Cu3InO3 (space group P-1) was studied in DFT-r2SCAN, where its atomic volume equals 13.4 Å^3/atom. Within DFT-r2SCAN, LiUVO6 (space group P21/c) is found to have an atomic volume of 13.9 Å^3/atom. Within DFT-r2SCAN, Fe5Co2 (space group No. 166) is found to have an atomic volume of 11.5 Å^3/atom. Ag2PaSbO6 (space group R3) was studied in DFT-r2SCAN, where its atomic volume equals 14.6 Å^3/atom. YCu5S4 (space group No. 15) was studied in r²SCAN+rVV10, where its atomic volume equals 16.6 Å^3/atom. Ag2ScRuO5 (space group P-1) was studied in DFT-r2SCAN, where its atomic volume equals 13.6 Å^3/atom. Within DFT-r2SCAN, CsKCoH3 (space group C2/m) is found to have an atomic volume of 29.0 Å^3/atom. Within r²SCAN+rVV10, YAu3P2 (space group C2/m) is found to have an atomic volume of 22.9 Å^3/atom. Within DFT-r2SCAN, Cu4TaO4 (space group No. 1) is found to have an atomic volume of 12.9 Å^3/atom. Within r²SCAN+rVV10, Pt3P4 (space group No. 9) is found to have an atomic volume of 15.6 Å^3/atom. RuB3 (space group No. 11) was studied in DFT-r2SCAN, where its atomic volume equals 8.4 Å^3/atom. Within DFT-r2SCAN, TbFe2SiC (space group C2/c) is found to have an atomic volume of 13.9 Å^3/atom. Within r²SCAN+rVV10, Al2SeF4 (space group No. 10) is found to have an atomic volume of 14.9 Å^3/atom. Within DFT-r2SCAN, WMo4TcC6 (space group P-62m) is found to have an atomic volume of 10.2 Å^3/atom. SrTaSO7 (space group No. 2) was studied in DFT-r2SCAN, where its atomic volume equals 13.3 Å^3/atom. FeP3N6 (space group P-62c) was studied in r²SCAN+rVV10, where its atomic volume equals 11.6 Å^3/atom. FeRhGa2 (space group No. 139) was studied in DFT-r2SCAN, where its atomic volume equals 13.3 Å^3/atom. Within DFT-PBEsol, Ti3Mn2FeN (space group No. 227) is found to have an atomic volume of 11.8 Å^3/atom. CdIn2GeAs4 (space group I-42m) was studied in r²SCAN+rVV10, where its atomic volume equals 26.5 Å^3/atom. LaAu3Zn5 (space group P21/m) was studied in DFT-r2SCAN, where its atomic volume equals 18.3 Å^3/atom. RhHfO2(BO3) (space group No. 9) was studied in DFT-r2SCAN, where its atomic volume equals 9.9 Å^3/atom. La2TiAu4O2 (space group No. 139) was studied in DFT-r2SCAN, where its atomic volume equals 20.8 Å^3/atom. ZnSbCl7 (space group No. 70) was studied in r²SCAN+rVV10, where its atomic volume equals 24.8 Å^3/atom. Within DFT-r2SCAN, Ca2(BO3)F (space group No. 62) is found to have an atomic volume of 12.8 Å^3/atom. Within r²SCAN+rVV10, Ge2TeS6 (space group P21/c) is found to have an atomic volume of 25.5 Å^3/atom. Within DFT-r2SCAN, Mn4Fe5 (space group No. 139) is found to have an atomic volume of 12.8 Å^3/atom. Within DFT-r2SCAN, Ba2(AsO4)F (space group No. 12) is found to have an atomic volume of 17.0 Å^3/atom. Within r²SCAN+rVV10, Zn2Nb2Se5 (space group No. 1) is found to have an atomic volume of 21.5 Å^3/atom. Within r²SCAN+U, Cr2OsO6 (space group No. 136) is found to have an atomic volume of 10.2 Å^3/atom. Within r²SCAN+rVV10, Mg3WP4 (space group No. 2) is found to have an atomic volume of 18.5 Å^3/atom. Ag2InGe (space group No. 216) was studied in DFT-r2SCAN, where its atomic volume equals 19.7 Å^3/atom. Within DFT-r2SCAN, Fe6Al2C (space group No. 139) is found to have an atomic volume of 11.4 Å^3/atom.